DFT results

Task: estimate the rMS-RPBEl result for SnMnGe [I4mm] (spin-parallel state).
Answer: magnetic moment per atom 0.86 μ_B/atom

Q: What does vdW-DF-cx give for cubic strontium cobalt tungstate (Sr2CoWO6) [Fm-3m, cubic]?
A: The magnetic moment per atom is 0.30 μ_B/atom.

Task: estimate the r²SCAN result for AgCo$_4$Ru$_2$ [R3m].
Answer: magnetic moment per atom 1.29 μ_B/atom

Task: estimate the rVV10 result for alpha-oxygen (O) (-3% biaxial strain parallel to (100)).
Answer: magnetic moment per atom 1.00 μ_B/atom

Q: What does PBEsol give for Mn$_2$C [Pnnm] (spin-parallel state)?
A: The magnetic moment per atom is 0.93 μ_B/atom.

Task: estimate the LDA result for Pd$_4$Mn$_3$ [C2/m] (remark: not the ground state).
Answer: magnetic moment per atom 1.86 μ_B/atom

Task: estimate the PBEsol result for Mn2Au4Pd3 [C2/m] (remark: not the ground state).
Answer: magnetic moment per atom 0.95 μ_B/atom

Q: What does r²SCAN give for PdCo$_7$ [P$\bar{6}$m2] (+1% biaxial strain parallel to (10$\bar{1}$0))?
A: The magnetic moment per atom is 1.62 μ_B/atom.

Q: What does PBEsol give for Co$_2$Fe$_3$ [P$\bar{3}$m1] (-4.5% biaxial strain parallel to (0001))?
A: The magnetic moment per atom is 2.24 μ_B/atom.

Q: What does SCAN0 give for CuFeBr2I2 [P1] (+2% biaxial strain in the (010) plane)?
A: The magnetic moment per atom is 0.00 μ_B/atom.

Task: estimate the r²SCAN result for Ta3Mn8Cd [P3m1] (remark: doubtful).
Answer: magnetic moment per atom 0.64 μ_B/atom

Task: estimate the mBEEF result for VAlO3 [P63/mmc] (spins parallel).
Answer: magnetic moment per atom 0.40 μ_B/atom

Task: estimate the SCAN+rVV10 result for CrAgTeF$_2$ [P4/mmm] (up-up-down spin configuration).
Answer: magnetic moment per atom 0.23 μ_B/atom

Task: estimate the r²SCAN result for Mg2Mn2S3Se [C2/m].
Answer: magnetic moment per atom 0.00 μ_B/atom

Q: What does LAK give for GaRuO$_4$ [P2$_1$/c]?
A: The magnetic moment per atom is 0.49 μ_B/atom.

Q: What does LDA give for AlRu$_3$Co$_4$ [Cm]?
A: The magnetic moment per atom is 0.51 μ_B/atom.

Q: What does HSE06 give for manganese selenide (MnSe) [P$\bar{3}$m1] (-2% biaxial strain parallel to (0001))?
A: The magnetic moment per atom is 0.00 μ_B/atom.

Q: What does LDA give for Ru$_2$CeSb$_2$ [I4/mmm]?
A: The magnetic moment per atom is 0.14 μ_B/atom.

Task: estimate the SOGGA result for Zn$_8$NbMn$_3$ [P3m1] (under 10 GPa).
Answer: magnetic moment per atom 0.59 μ_B/atom

Task: estimate the r²SCAN-L result for FeCoAs [P4/nmm].
Answer: magnetic moment per atom 0.73 μ_B/atom

Task: estimate the rVV10 result for Rh$_3$Mn$_2$Ge [P$\bar{3}$m1] (under 9 GPa).
Answer: magnetic moment per atom 1.49 μ_B/atom

Task: estimate the HSE06 result for γ-nickel orthosilicate (+2% biaxial strain parallel to (001)).
Answer: magnetic moment per atom 0.57 μ_B/atom

Q: What does r²SCAN give for CaNi4O8 [R-3m]?
A: The magnetic moment per atom is 0.15 μ_B/atom.

Q: What does HSE06 give for Fe$_3$LaSr$_2$O$_9$ [P$\bar{3}$m1]?
A: The magnetic moment per atom is 0.87 μ_B/atom.